Computed values

## SnPbGe$_2$ (P$\bar{4}$m2), +1.5% uniaxial strain along [100]
MACE-MPA-0 (machine-learned potential) results
energy relative to the unstrained cell: 0.862 meV/atom
uniaxial stress, positive in tension: 0.596 GPa

## Sr$_2$GaTaO$_6$ (Fm$\bar{3}$m), +3% biaxial strain in the (110) plane, other dimensions held
PBE results
energy relative to the unstrained cell: 25.16 meV/atom
mean in-plane stress, positive in tension: 9.819 GPa